* clean TiN(100), O atom (bonded to S) of intact adsorbed MeSO3H, coverage 0.86 per nm²: RPBE ΔSCF on r²SCAN+rVV10 geometries (remark: its lab check passed, but had no case like this; at best metastable, as a reacted form is lower; the hole is probably overscreened in this small cell; a charge-transfer final state, so the main line may lie higher) core-level O 1s binding energy (from the Fermi level, calibrated to one measured line) 533.81 eV
* HfF4(100), ligand transfer F* + B(CH3)3 → CH3* + BF(CH3)2, which hands CH3 to a top Hf atom (originally bonded to 6 F), 1.52 nm² cell: ωB97M-V//r²SCAN+rVV10 (remark: not checked against measurements) adsorption energy before reaction (negative if bound) -0.40 eV, reaction energy (from the separated reactants to the separated products) 0.65 eV, reaction energy (from the separated reactants to the adsorbed products, before desorption) -0.20 eV, desorption energy of the gaseous product 0.85 eV
* amorphous Si3N4 with 4.3 NH2 and 4.3 NH per nm², reaction NH2* + BuCCH → C6H9* + NH3 (BuCCH = 1-hexyne), 1.16 nm² cell, gas at 10 Pa: transition-state theory on r²SCAN+rVV10 (remark: this method missed its lab check on sticking probabilities; its edge-sharing tetrahedra may be unusually reactive; one patch of a glass that a learned potential made; the slab has a lower form; with estimated vibrations) log10 of the prefactor of the reaction from the adsorbed state in s⁻¹ (250 °C) 12.1, log10 of the rate constant of the reaction from the adsorbed state in s⁻¹ (250 °C) -7.0
* clean (110) facet of W, reaction Hf(MeCp)2Me(OMe) → Hf(MeCp)2(OMe)* + Me* (Hf(MeCp)2Me(OMe) = methoxo(methyl)bis(methylcyclopentadienyl)hafnium) at a full inhibitor layer of pyridine (bound by pyridine → C5H4N* + ½ H2; 4.7 per nm²), less one molecule per cell,, 1.48 nm² cell: r²SCAN+rVV10 (remark: not checked against measurements; a product has no bond to the surface, and might desorb) reaction energy (from the separated reactants to the adsorbed products) -0.21 eV
* the reaction Ir(C2H4)2(acac)* + O* → Ir(CH3C(O)CC(CH3)O)(C2H4)2* + OH* on Ir(211), acac: acetylacetonate: r²SCAN+rVV10//rev-vdW-DF2 (remark: the same calculation in rev-vdW-DF2 missed its lab check) activation barrier from the separately adsorbed reactants 1.80 eV
* Ta in Im-3m, Ag migration by the interstitial mechanism: RPBE on r²SCAN geometries (remark: not checked against measurements; activation energies built on it missed their lab check) migration barrier (in all three dimensions) 0.10 eV
* intermediate in the aqueous oxidation of the Si-Si bond of SiH3-SiH3 (a cluster model of silicon) by H2O2 with NH3, 3 further explicit waters, etchant at 1 mol/L, its parts already together, multistep oxidation; at this point: adduct: ωB97M-V/SMD//B3LYP-D4 Si-Si Wiberg bond order (bond to the leaving group) 0.95, intrinsic atomic orbital charge on the central Si 0.50 e, intrinsic atomic orbital charge on the leaving Si 0.33 e, Si-O Wiberg bond order (new bond) 0.28
* surface reaction Ta(NH$_{3}$)Br$_{2}$(a) → Ta(NH$_{2}$)Br$_{2}$(a) + H(a) on the N termination of ε-TaN(10$\bar{1}$1): harmonic transition-state theory on RPBE//rev-vdW-DF2 log10 of the forward rate constant in s⁻¹ (200 °C) 2.8, log10 of the forward rate constant in s⁻¹ (300 °C) 4.4, log10 of the forward rate constant in s⁻¹ (400 °C) 5.4, log10 of the backward rate constant in s⁻¹ (300 °C, per site at unit coverages) -5.9